DFT results

KNa2PO3S (space group Cm), Sb substituting for S, 1 in 4 by WC → computed largest gap near E$_{F}$ 2.373 eV, computed ε(lowest unoccupied) − ε(highest occupied) 0.077 eV
RuSiU (space group Pnma), Y$_{U}$ center, site fraction 1/8 by PBEsol (remark: doubtful: the cells may be in different spin or electronic states, so their differences needn't come from the stated change) → mean density of states in a window of roughly ±0.4 eV centred on E$_{F}$ 1.342 states/eV per atom
AuInTe$_{2}$ (space group Pccm), atomically thin sheet, 4 ML by r²SCAN+rVV10 → VBM depth below vacuum 5.4 eV
AuSi$_{2}$SrZn (space group I-4m2), (100) facet, 8.5 Å slab by rev-vdW-DF2 → mean density of states in a window of roughly ±0.2 eV centred on E$_{F}$ 0.356 states/eV per atom
FeScSi (space group I4/mmm), (100) facet, 3.8 Å slab by MACE-MPA-0 (machine-learned potential) → surface energy per unit area 1.8 J/m^2
Sn2S3 (space group P21/m), sheet, 1 layer by rVV10 → conduction band minimum below the vacuum level 4.9 eV; vs expt.: Sn2S3 (Pnma): electron affinity = 3.56 eV (single crystal, 300 K, XPS and IPES)
Pd$_{3}$Ti$_{2}$ (space group Cmcm), (010) facet, 4.7 Å slab by PBEsol → mean density of states in a window of roughly ±0.4 eV centred on E$_{F}$ 1.009 states/eV per atom
BiIn$_{3}$Sb$_{2}$Te$_{9}$ (space group Cm) by rVV10 → cell volume per atom 34 A^3/atom